DFT results

Pd₂PtSrAs (C2/m), lanthanum replacing strontium (La_Sr), 1 out of 6
functional: AM05
D(E) averaged from about 0.4 eV below to about 0.4 eV above E_F: 0.470 states/eV per atom

BiSr₄P₂ (I4̄2d), tin replacing bismuth (Sn_Bi), 25% Sn-doped
functional: SCAN
D(E) averaged from about 0.4 eV below to about 0.4 eV above E_F: 0.645 states/eV per atom

GaGe2Bi (I-42d)
functional: PBEsol
D(E) averaged from about 0.4 eV below to about 0.4 eV above E_F: 0.159 states/eV per atom

Ta5WC6 (C2/m), Si substituting for C (next to 4 Ta and 2 W), 1 in 18
functional: r2SCAN
D(E) averaged from about 0.4 eV below to about 0.4 eV above E_F: 0.339 states/eV per atom

ZrPS (C2/m)
functional: LAK
D(E) averaged from about 0.4 eV below to about 0.4 eV above E_F: 0.146 states/eV per atom

GaZnY (P6₃mc), gold replacing zinc (Au_Zn), 1 out of 8
functional: r²SCAN+SOC
D(E) averaged from about 0.4 eV below to about 0.4 eV above E_F: 0.256 states/eV per atom

BiSn₂In₉ (P4/mmm)
functional: HSE06
D(E) averaged from about 0.4 eV below to about 0.4 eV above E_F: 0.454 states/eV per atom

Al₄AgTi₃ (P2/m), neutral titanium monovacancy (V_Ti) (next to 8 Al and 4 Ti), simulation box of 32 atoms
functional: r2SCAN
D(E) averaged from about 0.4 eV below to about 0.4 eV above E_F: 0.669 states/eV per atom

Zn₈PtCa₃ (R3̄m), copper replacing zinc (Cu_Zn) (6-fold site), 1 out of 32
functional: r²SCAN+SOC
D(E) averaged from about 0.4 eV below to about 0.4 eV above E_F: 0.408 states/eV per atom

Cu₃Pd (P6₃/mmc), neutral nitrogen interstitial (Nᵢ), simulation box of 24 atoms
functional: mBEEF
D(E) averaged from about 0.4 eV below to about 0.4 eV above E_F: 0.325 states/eV per atom

ScY₃La₃Se₈ (R3̄m), neutral scandium on the lanthanum site (Sc_La), simulation box of 30 atoms
functional: r2SCAN
D(E) averaged from about 0.4 eV below to about 0.4 eV above E_F: 0.535 states/eV per atom

BiGaIn₆ (P4/mmm), neutral bismuth on the gallium site (Bi_Ga), simulation box of 32 atoms
functional: PBEsol
D(E) averaged from about 0.4 eV below to about 0.4 eV above E_F: 0.488 states/eV per atom